Computed values

CrFe₅Al₄ intermetallic (P4/mmm), uniaxially strained by +1.5% along [001] by DFT-PBEsol -> cell volume per atom 11.3 Å³/atom
tantalum molybdenum carbide (Ta₃MoC₄) (R-3m) by DFT-PBEsol -> computed band gap 0.00 eV